Simulation summary

Task: estimate the r²SCAN result for Rb₃(OH)₃·2H₂O (space group Pm, monoclinic).
Answer: crystallographic density D_x 3.01 g/cm³, E_hull (compound itself excluded from the hull) 10 meV per atom and atomisation energy per atom 3.49 eV/atom

Task: estimate the DD-r2SCANH with spin-orbit coupling result for BrClHg (space group Cmc2₁, orthorhombic).
Answer: DD-r²SCANH direct–fundamental gap difference E_g,dir − E_g 0.03 eV

Task: estimate the PBEsol+DMFT at 600 K with a fixed double counting, paramagnetic result for CoPd (space group P6̄m2, hexagonal) (double counting: fixed, kelvin: 600).
Answer: DMFT bandgap E_g in the PM phase 0.0 eV, DFT+DMFT mass enhancement factor 3.9, DMFT Sommerfeld coefficient per mole of formula units 69.6 mJ/(mol K²), largest screened local moment along one axis from paramagnetic DMFT 1.6 Bohr magnetons and largest equal-time local moment ⟨m_z²⟩^(1/2) from dynamical mean-field theory (DMFT) 1.91 Bohr magnetons
In experiments on Pd0.5Co0.5 (alloy), the band gap is 0 eV (metallic, no gap).

Task: estimate the r2SCAN+U+rVV10 result for MnO₂Tl (space group P1̄, triclinic).
Answer: mean atomic volume 15.6 A^3/atom

Task: estimate the HSE result for M-YTaO4 (space group C2/c).
Answer: net magnetization 0.00 Bohr magnetons per atom

Q: What does r2SCANh give for MoN₂Si (space group I4̄2d, tetragonal)?
A: The E_f is -0.46 eV/atom.

Task: estimate the r²SCAN result for CaF₆Rh (space group R3̄, rhombohedral) (remark: the magnetic order is undecided).
Answer: largest atomic magnetic moment 0.59 Bohr magnetons, μ_0M 0.10 T and ferromagnetic stabilization energy relative to the lowest competing magnetic order 0.0 meV per magnetic atom

Q: What does r²SCAN give for NiAs-type rhodium monotelluride?
A: The E_f is -0.34 eV/atom.

Task: estimate the r2SCAN+U result for Cs3NiF6 (space group C2/m) (remark: the magnetic order is undecided).
Answer: net magnetization 0.10 Bohr magnetons per atom

Q: What does r2SCAN+rVV10 give for ClEuF₆P (space group P6₃/mmc, hexagonal) (remark: the magnetic order is undecided)?
A: The net magnetization is 0.78 Bohr magnetons per atom.

Q: What does r²SCAN give for strontium peroxide (space group I4/mmm, tetragonal)?
A: The crystallographic density D_x is 4.76 g/cm³ and the atomisation energy per atom is 4.58 eV/atom.
As measured, it has a density of 4.78 g/cm³.

Q: What does r²SCAN give for B₆GdScTa₂ (space group Pm, monoclinic)?
A: The crystallographic density D_x is 8.94 g/cm³, the atomisation energy per atom is 6.88 eV/atom and the DOS at the Fermi level is 0.22 per eV per atom.

Task: estimate the PBEsol+Gutzwiller result for YNi4Sn (space group F-43m).
Answer: Gutzwiller mass enhancement m*/m 1.07, Gutzwiller linear specific-heat coefficient γ per f.u. 10.4 mJ/(mol K²) and r.m.s. on-site magnetic moment per Cartesian component at the largest-moment site (Gutzwiller method) 0.83 Bohr magnetons

Q: What does r2SCAN+D4 give for AsPH4Cl2 (space group Cm)?
A: The E_f is -0.27 eV/atom.

Task: estimate the r2SCAN+U result for C₂CrO₇Rb₃ (space group Cmmm, orthorhombic).
Answer: largest atomic magnetic moment 2.24 Bohr magnetons, μ_0M 0.00 T and ferromagnetic stabilization energy relative to the lowest competing magnetic order -131 meV per magnetic atom

Task: estimate the r²SCAN result for KZn4SbO7 (space group P63mc).
Answer: E_f -1.70 eV/atom